{"formula": "the Σ11 (77-1)/(-5-57)[1-10] asymmetric tilt grain boundary in diamond-cubic Si", "xc": "HSE06", "remark": "from thin grains and few k-points, so it can be tenths of an eV off; a lower structure may exist; may depend on the cell's size", "theoretical bandgap [eV]": 1.22, "highest occupied level vs. bulk VBM [eV]": -0.11, "lowest unoccupied level measured from the bulk CBM [eV]": -0.01}